Simulation summary

In2Al5 [R-3m] was studied in MACE-MPA-0 (machine-learned potential), where its stiffness matrix element C44 equals 13.44 GPa.

SrCaRu2O6 [I-42m] was studied in rVV10, where its density of states within about 0.4 eV of the Fermi energy equals 0.483 states/eV per atom, its spin polarisation near the Fermi level equals -33.29 % and its maximum site-projected spin moment equals 1.313 μ_B.

ordered MoS₀.₅Se₁.₅ [Cm] was studied in LDA (remark: doubtful), where its electron band mass equals 0.57 m_0.

Within PBE, a sheet of Hf2ZrSn3Se12 is found to have a workfunction of 5.94 eV.

Within PW91, KAgBr2 [P-3m1] is found to have a heat of formation of -1.18 eV atom⁻¹.

Within LDA, a sheet of r-BN [R3m] (2 layers) (remark: doubtful) is found to have a valence band maximum below the vacuum level of 6.06 eV.

Within PBEsol, Bi_Sb⁰ (site 3 of 3) in BiSb₃Te₆ [Cm] (30 atoms per supercell) is found to have a density of states within about 0.4 eV of the Fermi energy of 0.176 states/eV per atom.

ordered Au₂PbAsP₀.₅Sb₀.₅ [Cm] was studied in PET-MAD-S 1.6 (machine-learned potential), where its maximum phonon frequency at Γ (simulation cell) equals 385.3 1/cm.

Within RPBE+D3, a (110) slab of indium(III) phosphide (~8 Å thick, outermost P replaced by Sb) is found to have an electron affinity (EA) of 3.57 eV.

Within LAK, AuPTeI [Pmc2₁] is found to have a mean atomic volume of 31.5 Å3/atom.

The (100) surface plane of PbSiGe₂ [Pmn2₁] (slab thickness = 4.2 Å) was studied in LDA, where its valence band maximum below the vacuum level equals 4.61 eV.

Within LDA, palladium [Fm3̄m] (remark: doubtful) is found to have a density of states within about 0.4 eV of the Fermi energy of 1.653 states/eV per atom.

Within LDA, the (100) surface plane of Ni₂CaAs₂ [I4/mmm] (slab thickness = 8.2 Å) is found to have a workfunction of 4.08 eV.

The (100) surface plane of Ga₃As₂Sb [Imm2] (slab thickness = 8.2 Å) was studied in HSE06@PBE, where its theoretical minimum direct energy gap equals 1.614 eV.

Within r2SCAN, the (001) surface of InCl [Cmcm] (6.8 Å film) is found to have a surface energy γ of 0.16 J/m2.

L10 PdAu [P4/mmm] was studied in PBE, where its ρ equals 15.20 g/cc, its average nearest-neighbor distance ⟨dNN⟩ equals 2.860 Å, its mean separation ⟨d⟩ between palladium and its 12 closest neighbors equals 2.862 Å and its mean separation ⟨d⟩ between gold and its 12 closest neighbors equals 2.862 Å.

Sb_Si in beta-trisilicon tetranitride [P6₃/m] (1/12 substitution) was studied in PBEsol (remark: doubtful: it includes the strain energy of another functional's geometry), where its substitutional energy equals 7.32 eV.

V_K⁰ in perovskite potassium magnesium trifluoride [Pm3̄m] (40 atoms per supercell) was studied in PW91, where its theoretical widest band gap in the vicinity of the Fermi level equals 7.428 eV and its theoretical energy gap between occupied and unoccupied states equals 0.000 eV.

Within HSE03, V_Te⁰ in ordered HgSe₀.₅Te₀.₅ [R3m] (28 atoms per supercell) is found to have a theoretical widest band gap in the vicinity of the Fermi level of 0.444 eV and a theoretical energy gap between occupied and unoccupied states of 0.444 eV.

A two-dimensional structure of Bi₃SbSe₆ was studied in LDA, where its valence band maximum below the vacuum level equals 5.80 eV.

Within HSEsol, BiSbTe₃ [R3m] is found to have a theoretical VBM–CBM gap of 0.51 eV.

Within r2SCAN, Ta₂InScO₈ [Cm] is found to have an electron band mass of 1.16 m_0.

Within LDA, ordered Ta₀.₅Nb₀.₅B [Amm2] is found to have a density of states within about 0.2 eV of the Fermi energy of 0.221 states/eV per atom and a mean Fermi velocity ⟨vF⟩ of 6.119 10⁵ m/s.

Within TPSS, As_Se in ordered MgTe₀.₂₅Se₀.₇₅ [P4̄3m] (1/12 substitution) (remark: doubtful: it includes the strain energy of another functional's geometry) is found to have a substitutional energy of 2.87 eV.

The (100) surface plane of ordered Ga₀.₆Al₀.₄As₀.₂Sb₀.₈ [Imm2] (slab thickness = 8.6 Å) was studied in PBEsol, where its electron affinity (EA) equals 4.22 eV.

The (100) surface plane of Pd₂YSb₂ [P4/nmm] (slab thickness = 8.9 Å) was studied in r2SCAN+rVV10, where its theoretical VBM–CBM gap equals 0.00 eV.

Within PBEsol, ordered Ta₀.₂₅Nb₀.₇₅N [Imm2] is found to have a mean atomic volume of 10.6 Å3/atom.

Within PBE, copper silver sulfide [Cmcm] is found to have a heat of formation of -0.11 eV atom⁻¹.

A neutral W-on-Zn antisite in Ba2ZnWO6 [Fm-3m] (40-atom cell) was studied in r2SCAN, where its average outward relaxation of the first-neighbor shell around the defect equals -0.059 Å and its largest atomic shift in the host crystal equals 0.059 Å.

A two-dimensional structure of ordered YCI₀.₅Br₀.₅ was studied in LDA (remark: doubtful), where its workfunction equals 4.59 eV.

Within r2SCAN, Ag_Cd in ordered Cd₀.₅Zn₀.₅S [P4̄m2] (1/8 substitution) is found to have an a-axis lattice constant of 3.931 Å, a cell length c of 5.737 Å, a doped-site bond distance d_avg, averaged over the 4 nearest neighbours of 2.499 Å and a ΔV_atom/V_atom of -0.784 %.

Within PBEsol, the (110) surface of Sc4GaN5 [C2/m] (11.9 Å film) is found to have a surface energy γ of 2.70 J/m2.